Simulation summary

r2SCAN+rVV10 predicts that ScLaSb [I4/mmm] has an energy of the lowest non-ferromagnetic order relative to the ferromagnetic state of 6 meV per magnetic atom.